compound  space group  case  theory  remark  ε(+1/0) − Ev [eV]  Ec − ε(+1/0) [eV]
orthorhombic BaSi2O2N2  Pbcn  S on the N site  r²SCAN with HSE06 band edges  -  4.40  0.03
rutile SnO2  P42/mnm  Si on the Sn site  HSE06  -  0.48  2.36
tetragonal MgHfN2  I41/amd  S on the N site  r²SCAN with HSE06 band edges  -  1.78  0.00
orthorhombic CsNaTiO3  Cmcm  Ba on the Cs site  HSE06  further charges may be stable  4.50  0.66